Calculated properties

rev-vdW-DF2 run on CNC(CH2)NC adsorbed on Ru(0001) precovered with 3.9 N per nm², 1.02 nm² cell (remark: this method missed its lab check on clean surfaces; the layer rearranges into a higher form than its reference, and a lower one may exist; the search may have missed a lower arrangement of the layer) finished: formation energy taking CH4(g), NH3(g) and H2(g) as reference states = 6.36 eV, shift in adsorption energy vs. the clean surface (positive if weaker) = 1.12 eV